Simulation summary

## PdCoNi6 (R-3m), at 20 GPa
GGA-PBEsol results
change in volume: -7.433 %

## cubic NbNiSi (F-43m), external pressure of 6 GPa
revTPSS results
volume: 14 Å³ per atom

## cubic rubidium germanium bromide
SevenNet-0 (machine-learned potential) results
remark: without LO-TO splitting
highest zone-center phonon frequency: 71 cm⁻¹

## monoclinic O7SrV4 (C2/c)
PBE+U results
lattice constant a: 14.39 Å
lattice constant b: 9.819 Å
lattice constant c: 5.738 Å
β of the conventional cell: 109.9 °